Calculated properties

isolated Hf adatom at the B-type step (triangular microfacet) on Pd(111); transition-state theory on RPBE with PBEsol's prefactor (remark: the same calculation in r2SCAN+rVV10 missed its lab check on barriers; the adatom is metastable, as it's lower once it enters or rearranges the surface; the slab's magnetism may be an artefact; only a scale, as the barrier is under 3 kT); terrace hopping rate per path at 25 °C 2.6e+11 s⁻¹; terrace hopping rate per path at 100 °C 4e+11 s⁻¹; terrace hopping rate per path at 250 °C 6.5e+11 s⁻¹; terrace hopping rate per path at 400 °C 8.6e+11 s⁻¹